First-principles data

RbKCdO2 [I4mm, no. 107], (1 1 0) face, film thickness 11.3 Å | r2SCAN meta-GGA | VBM depth below vacuum: 4.08 eV
La2CuZnSi2 [P-6m2] | r2SCAN+SOC | density of states within about 0.2 eV of the Fermi energy: 0.741 states/eV per atom